We ran vdW-DF-cx on P-gold(I) bromide and found that its magnetization M is 0.0 μB/atom.

We ran r²SCAN on orthorhombic gold(I) chloride (AuCl) (Cmme, No. 67) and found that its magnetization M is 0.0 μB/atom.

We ran r²SCAN on PbMo6S8 (R-3) (remark: the magnetic order is undecided) and found that its magnetization M is 0.1 μB/atom.

When tetragonal Zn3WN4 (I-42m, No. 121) is calculated with LDA, the magnetization M is 0.0 μB/atom.

We ran r²SCAN on hexagonal IrPt2B3 (P63/mmc, No. 194) and found that its magnetization M is 0.0 μB/atom.

When orthorhombic ordered Hg0.5Cd0.5Te (Ibam, No. 72) is calculated with r²SCAN+rVV10, the magnetization M is 0.0 μB/atom.

We ran r²SCAN+rVV10 on Zr5Sb3I (P63/mcm) and found that its magnetization M is 0.0 μB/atom.

We ran r²SCAN+D4 on rhombohedral LiICl2 (R-3m, No. 166) and found that its magnetization M is 0.0 μB/atom.

When CsBiTa2O7 (Pmc21) is calculated with HSE, the magnetization M is 0.0 μB/atom.

When rhombohedral Ba2LaSbO6 (R-3, No. 148) is calculated with HSE, the magnetization M is 0.0 μB/atom.

When rhombohedral Ba2GaH6(BH4) (R3m, No. 160) is calculated with GGA-PBE, the magnetization M is 0.0 μB/atom.

We ran r²SCAN on monoclinic Sn2WO5 (C2/m, No. 12) and found that its magnetization M is 0.0 μB/atom.